DFT results

compound, space group, case, method, remark, highest-frequency Γ mode without LO–TO splitting [cm-1]
UCs₂S₄, I4/mmm, -, DFT (r2SCAN), without LO-TO splitting, 351
C₁₇H₂₂B₁₀, P1̄, at a pressure of 1 GPa, r²SCAN+D3(BJ), without LO-TO splitting, 3233
GaNiRu₂Hf₄, R3̄m, -, SevenNet-0 (machine-learned potential), without LO-TO splitting, 141
MoW6, C2/m, -, MACE-MPA-0 (machine-learned potential), without LO-TO splitting, 226